Computed values

Task: estimate the transition-state theory on r2SCAN+rVV10 result for trichloro(propyl)silane adsorbed on non-crystalline HfO2 with 6.7 surface OH groups per square nanometer (surface cell area 1.19 nm², p = 10 Pa) (remark: not checked against measurements; includes a rearrangement of the surface; one patch of a glass that a learned potential made).
Answer: log10 of the equilibrium fractional coverage by the intact molecule, ignoring reactions (250 °C) -6.6

Task: estimate the rev-vdW-DF2//r2SCAN+rVV10 result for an inhibitor layer of aniline (bound by aniline → C6H6N* + ½ H2) on bare Ru(10-10) (0.92 nm² cell) (remark: r2SCAN+rVV10 missed its lab check on layers' densities and losses; its electronic state is in doubt; this form may be reached only by further steps).
Answer: reaction energy per added molecule (from 0 to 1.1 per nm²) -2.96 eV

Task: estimate the optB88-vdW//r2SCAN+rVV10 result for the reaction HfCp(OMe)3 → Hf(OMe)3* + C5H5* (HfCp(OMe)3 = (cyclopentadienyl)trimethoxohafnium) at a full inhibitor layer of butanethiol (bound by BuSH → C4H9S* + ½ H2; 6.1 per nm²) on bare copper(111) (1.48 nm² periodic slab model) (remark: not checked against measurements; a structure isn't fully relaxed; a surface atom is drawn up, over an unknown barrier; from a constrained structure, not a true saddle; its electronic state is in doubt).
Answer: transition-state energy (relative to the separated reactants) 3.35 eV, activation barrier (from the adsorbed state) 3.97 eV and shift of the transition-state energy by the inhibitor (inhibited less uninhibited surface, each at its best site) 3.57 eV

Q: What does transition-state theory on rev-vdW-DF2//r2SCAN+rVV10 give for the reaction Si(OH)(OtBu)3 → Si(OH)(OtBu)2* + OtBu* (Si(OH)(OtBu)3 = tris(tert-butoxy)(hydroxy)silane) at a full inhibitor layer of butanethiol (bound by BuSH → C4H9S* + ½ H2; 6.1 per nm²), less one molecule per cell, on bare tungsten(110) (surface cell area 1.48 nm², p = 10 Pa) (remark: not checked against measurements; a surface atom is drawn up, over an unknown barrier; from a constrained structure, not a true saddle; the final products' energy is unknown; the reference layer relaxed to a lower form; with estimated vibrations)?
A: The log10 of the net rate per site in s⁻¹, ignoring competing reactions (150 °C) is -84.0, the log10 of the net rate per site in s⁻¹, ignoring competing reactions (250 °C) is -68.8 and the log10 of the net rate per site in s⁻¹, ignoring competing reactions (350 °C) is -58.4.

Q: What does r2SCAN+rVV10 give for the reaction C4H12NSi* → CH3* + C3H9NSi* at a full inhibitor layer of bis(dimethylamino)dimethylsilane (bound by SiMe2(NMe2)2 → SiC4H12N* + C2H6N*; 1.1 per nm²) on bare TiN(100) slab (1.78 nm² periodic slab model) (remark: this method missed its lab check on layers' densities and losses)?
A: The activation barrier is 1.71 eV.

Task: estimate the optB88-vdW//r2SCAN+rVV10 result for the reaction O-[C3H9Si]* + Cu(dmap)2 → O-Cu(dmap)* + [C3H9Si]dmap (Cu(dmap)2 = bis(1-dimethylamino-2-propoxo)copper) at a full inhibitor layer of (dimethylamino)trimethylsilane (bound by SiMe3(NMe2) + H* → SiC3H9* + C2H7N; 2.8 per nm²) on amorphous SiO2 with 4.1 OH per nm² (1.45 nm² cell) (remark: not checked against measurements; an unconfirmed saddle; crowded by its periodic images; one patch of a glass that a learned potential made; the slab has a lower form).
Answer: activation barrier (from the adsorbed state) 2.43 eV